- B2CTe (space group P3m1), two-dimensional structure, layer number N = 1: rev-vdW-DF2 computed band gap 0.00 eV
- MoFeAl6 (space group C2/m), (010) surface, 9.1 Å film: DFT (PBEsol) (remark: doubtful) density of states within about 0.2 eV of the Fermi level 0.646 states/eV per atom
- Mg8ZnCdO10 (space group C2/m): DFT (PBEsol) (remark: doubtful: it includes the strain energy of another functional's geometry) energy of mixing from Mg4ZnO5 and Mg4CdO5 in the Immm structure 2.270 meV/atom
- Ge3C (space group P3m1), (11-20)-oriented surface, film thickness 3.6 Å: revPBE+D3(BJ) computed band gap 0.00 eV